Computed values

Q: What does r²SCAN ΔSCF on r²SCAN+rVV10 geometries give for a Cl atom (in Cl5W; bonded to W, and to Hf of the surface) of reacted WCl6 (split into Cl5W (on Hf and O) and Cl (on Hf)) on OH-terminated amorphous HfO2 (6.7 OH nm⁻²) (coverage 0.84 × 10¹⁴ cm⁻²) (remark: not checked against measurements; one small patch, and a learned potential made the glass; other products may be lower)?
A: The core-level Cl 2p3/2 binding-energy shift (relative to Cl bonded to W in gaseous WCl6) is -1.84 eV, the initial-state part of the Cl 2p3/2 shift (relative to Cl bonded to W in gaseous WCl6) is -1.07 eV and the final-state (screening) part of the Cl 2p3/2 shift (relative to Cl bonded to W in gaseous WCl6) is -0.77 eV.

Task: estimate the r²SCAN ΔSCF on r²SCAN+rVV10 geometries result for a Cl atom (bonded to 2 Zn of the surface) of the adsorbed product of the step SiCl3* → SiCl2* + Cl* (earlier: Si2Cl6 dissociates at its bond to SiCl3; SiCl3 = trichlorosilyl) on bare wurtzite ZnO(10-10) (coverage 0.75 per nm²) (remark: not checked against measurements; the product may have lower forms).
Answer: core-level Cl 2p3/2 binding-energy shift (relative to Cl bonded to Si in gaseous Si2Cl6) -3.05 eV, initial-state part of the Cl 2p3/2 shift (relative to Cl bonded to Si in gaseous Si2Cl6) -1.55 eV and final-state (screening) part of the Cl 2p3/2 shift (relative to Cl bonded to Si in gaseous Si2Cl6) -1.50 eV